Computed values

When the reaction Al(N(CH3)2)(iPr-amd)* → Al(N(CH3)2)* + iPr-amd* on Al-terminated θ-CuAl2(001) (iPr-amd: N,N'-diisopropylacetamidinate) is calculated with optB88-vdW//rev-vdW-DF2 (remark: the same calculation in rev-vdW-DF2 missed its lab check; the surface itself rearranges; only an estimate, as no saddle converged), the activation barrier from the adsorbed reactant is 1.16 eV. When fcc-Ir(111)/rs-TaN(001)/fcc-Ir(111) with a 4-atomic-layer TaN film (stacking sequence from the bottom, 15:10:15 surface-cell match, coherency strain at most 1.5%, relative azimuthal rotation of close-packed rows between neighbours 4° then 4°, twin relationship between the leads) is calculated with r2SCAN meta-GGA (remark: an idealized interface), the net Bader charge per area of the lower Ir is -5.7 e/nm², the net Bader charge per area of the TaN is 11.3 e/nm² and the net Bader charge per area of the upper Ir is -5.7 e/nm². When an O atom (bonded to 1 In, 1 Ga and 1 Zn; to 1 In, 1 Ga and 2 Zn without the defect; 3.86 Å from the defect) at interstitial H (charge -1; as a hydroxyl; nearest metals Zn at 2.4 Å, Zn at 2.5 Å, Zn at 2.6 Å, Ga at 2.6 Å and Zn at 3.0 Å) in amorphous In-Ga-Zn oxide (In:Ga:Zn = 1:3:6) is calculated with LAK on r2SCAN geometries (remark: such values missed their lab check; a learned potential made the glass; metals trap two of the electrons, and in HSE06 such forms are almost never as stable as charge +1; includes a lasting rearrangement of the glass), the quadrupole coupling C_Q of ¹⁷O is -3.54 MHz. When Cl2 adsorbed on Mo(110), with half a layer of O in threefold hollows (2×1) (coverage 0.89 per nm², reacted: split into 2 × Cl (on Mo), 1 Cl-Cl bond opened) is calculated with r2SCAN+rVV10, the nonlocal dispersion term of the adsorption energy is -0.40 eV.